Q: What does HLE17 give for a (101) film of CdO (about 10 Å thick, with Hg for the outermost Cd)?
A: The ionization potential is 7.28 eV.

Q: What does PBEsol+D3(BJ) give for the (11-20) surface of CdAlSbS in R3m (6.4 Å film)?
A: The ionization potential is 5.27 eV.

Task: estimate the r2SCAN+rVV10 result for the (010) facet of CaH2PbO2Br2 in Cm (7.8 Å film).
Answer: ionization potential 6.17 eV

Q: What does DFT (LDA) give for the (001) facet of NaHF2 in Pnnm (10.3 Å film)?
A: The ionization potential is 8.32 eV.